First-principles data

1. α-cristobalite SiO2(101) with 4.9 single silanols per nm², etch step (*O)3Si(CH3) + HF(g) + H2O(g) → (*O)2SiF(CH3) + *OH + H2O(g) (HF breaking the Si-O back bond, with H2O as the proton's relay), 1.63 nm² cell: r2SCAN+rVV10 ZPE correction to the activation energy from the adsorbed state 0.04 eV, ΔZPE (separated reactants → TS) 0.22 eV, ZPE contribution to E_coads of both molecules before reaction 0.19 eV, zero-point energy correction to the reaction energy from separated reactants to separated products 0.13 eV
2. Si0.5Ge0.5(100)-2×1 with one H saturating the dangling bond of each dimer atom, etch step (*Ge)(*GeH)(*Si)SiH + H2O(g) → (*Ge)(*GeH)SiH(OH) + *SiH (H2O breaking the Si-Si back bond), at the Si that starts bonded to H at 1.49, Si at 2.36, Ge at 2.40 and Ge at 2.45 Å, whose 2.36 Å bond breaks, 1.22 nm² cell: r2SCAN+rVV10 (remark: one random arrangement of the alloy) ZPE correction to the activation energy from the adsorbed state -0.05 eV, ΔZPE (separated reactants → TS) 0.00 eV, vibrational zero-point correction to ΔE_ads of the unreacted molecule 0.05 eV, zero-point vibrational energy (ZPVE) contribution to the reaction energy from isolated reactants to product 0.01 eV
3. Si(100)-(2×1), with one H on each dimer atom, reaction Si-H* + SiHCl3 → Si-SiHCl2* + HCl (ligand exchange on a hydrogen-ended surface), 1.18 nm² cell: r2SCAN+rVV10 zero-point energy correction to the activation energy from the adsorbed state -0.08 eV, ZPE(TS) − ZPE(separated reactants) -0.06 eV, zero-point vibrational contribution to ΔE_ads in the pre-reaction state 0.01 eV, zero-point energy correction to the reaction energy from the separated reactants to the separated products -0.05 eV